DFT results

- the gas-phase ion-pair formation e⁻ + BMe2(OEt) → BMe2⁺ + OEt⁻ + e⁻: r²SCAN-D4//ωB97X-D3(BJ) (remark: not checked against measurements) thermodynamic threshold energy at 0 K 10.06 eV
- gas-phase dissociative ionization e⁻ + GeMe3(OAc) → GeMe3 + OAc⁺ (rearranged) + 2 e⁻: B2GP-PLYP-D3(BJ)//ωB97X-D3(BJ) (remark: not checked against measurements) thermodynamic threshold energy at 0 K 12.09 eV
- gas-phase dissociative ionization e⁻ + InMeF(dmp) → InMe(dmp) + F⁺ + 2 e⁻, dmp: 3-dimethylaminopropyl: B2GP-PLYP-D3(BJ)//ωB97X-D3(BJ) (remark: not checked against measurements) thermodynamic threshold energy at 0 K 22.82 eV
- the gas-phase dissociative electron attachment e⁻ + WF3(OH) → WF2(OH) + F⁻: ωB97M-V//ωB97X-D3(BJ) (remark: not checked against measurements; a ground state's spin is unsure) thermodynamic threshold energy at 0 K 2.24 eV
- the gas-phase dissociative electron attachment e⁻ + SiH(vinyl) → Si(vinyl) + H⁻: PBE0-D3(BJ)//ωB97X-D3(BJ) (remark: not checked against measurements) thermodynamic threshold energy at 0 K 2.45 eV
- CaI⁻ + I dissociation channel of electron attachment to an isolated CaI2 molecule: r²SCAN-D4//ωB97X-D3(BJ) (remark: not checked against measurements) thermodynamic threshold energy at 0 K 2.57 eV
- electron-impact ion-pair formation from gas-phase POI giving PI⁺ and O⁻: CCSD(T)//ωB97X-D3(BJ) (remark: not checked against measurements) thermodynamic threshold energy at 0 K 13.41 eV
- gas-phase dissociative ionization e⁻ + NiCp(OH) → NiCp⁺ + OH + 2 e⁻: r²SCAN-D4//ωB97X-D3(BJ) (remark: not checked against measurements) thermodynamic threshold energy at 0 K 10.95 eV
- gas-phase dissociative ionization e⁻ + InMe2I → InMeI⁺ + CH3 + 2 e⁻: r²SCAN-D4//ωB97X-D3(BJ) (remark: not checked against measurements) thermodynamic threshold energy at 0 K 9.09 eV
- the gas-phase ion-pair formation e⁻ + TaF(NH2) → Ta(NH2)⁺ + F⁻ + e⁻: ωB97M-V//ωB97X-D3(BJ) (remark: not checked against measurements; a ground state's spin is unsure) thermodynamic threshold energy at 0 K 10.22 eV
- AlF⁺ + O + 2e⁻ channel in electron ionization of gaseous AlOF: r²SCAN-D4//ωB97X-D3(BJ) (remark: not checked against measurements) thermodynamic threshold energy at 0 K 13.75 eV
- dissociative electron capture by AlCl(NCO) in the gas phase giving AlCl + NCO⁻: PBE0-D3(BJ)//ωB97X-D3(BJ) (remark: not checked against measurements) thermodynamic threshold energy at 0 K -0.16 eV